First-principles data

Formula	Space group	Case	Functional	Remark	γ_surf [J m-2]	observed
orthorhombic Ta2VSi6 (tantalum vanadium silicide)	C222	(001) surface, film thickness 13.0 Å	PET-MAD-S 1.6 (machine-learned potential)	-	2.37	-
(100) monoclinic Hf2N2O surface	C2/m	film thickness 4.4 Å	MACE-MPA-0 (machine-learned potential)	-	1.82	-
(001) delta-hafnium mononitride surface	-	film thickness 11.3 Å	AM05	doubtful: it includes the strain energy of another functional's geometry	1.72	-
marcasite-type RuSb2	Pnnm	(010) surface, 16.7 Å film	r2SCAN meta-GGA	-	1.20	-
rhombohedral InGaO3 (indium gallium oxide)	R-3	(0001) surface, film thickness 4.7 Å	PBE+D3	doubtful: it includes the strain energy of another functional's geometry	1.39	-
tetragonal WMoSi4 (tungsten molybdenum silicide)	P4/mmm	(110) surface, film thickness 9.0 Å	DFT (PBEsol)	-	2.48	-
trigonal ScInAlN3 (scandium indium aluminum nitride)	P3m1	(11-20) surface, film thickness 7.8 Å	DFT (PBEsol)	-	2.30	-
rhombohedral LaAgO2 (lanthanum silver oxide)	R-3m	(11-20) surface, film thickness 5.7 Å	PBE+D3	doubtful: it includes the strain energy of another functional's geometry	1.04	-
alpha-quartz SiO2	P3221	(0001) surface, 5.5 Å film	RPBE	doubtful: it includes the strain energy of another functional's geometry	2.15	SiO2 (quartz, P3121): mean surface energy 0.78 J/m² (powder)
(11-20) rhombohedral In5P3Sb2 surface	R3m	film thickness 6.5 Å	r²SCAN+D4	-	0.63	-
Ta3CN2	Amm2	(010) surface, 9.0 Å film	PET-MAD-S 1.6 (machine-learned potential)	-	3.49	-
rhombohedral TiMoC2 (titanium molybdenum carbide)	R-3m	(11-20) surface, film thickness 6.1 Å	SevenNet-0 (machine-learned potential)	-	2.69	-